Simulation summary

PBEsol on r2SCAN+rVV10 geometries predicts that TiO2 anatase ((100) film at +2% biaxial strain, space group Imma, the ideal anatase cell's axes) (remark: not checked against measurements) has a mean Born effective charge Z*aa of Ti of 6.75 e, a bb component of the Born effective charge tensor averaged over Ti sites of 6.26 e, a mean cc component of the Born effective charge tensor of Ti of 5.69 e, a mean Born effective charge Z*aa of O of -3.38 e, a bb component of the Born effective charge tensor averaged over O sites of -3.13 e and a mean cc component of the Born effective charge tensor of O of -2.84 e.